Computed values

r2SCAN run on Sc₈IrIn₃ in No. 186 finished: minimum Sc–Ir interatomic distance = 2.62 angstrom, minimum Sc–In interatomic distance = 2.89 angstrom